DFT results

When tetragonal Fe₃Ni₄ [I4/mmm, #139] is calculated with DFT-r2SCAN, the normalized volume derivative of the magnetic moment, (V/M)(dM/dV) is 0.60 and the B is 193 GPa.

When rhombohedral YbCo₃ [R-3m, #166] is calculated with DFT-r2SCAN, the Yb spin moment magnitude (with SOC) is 0.10 μB and the net spin magnetic moment including spin–orbit interaction is 4.71 μB per formula unit.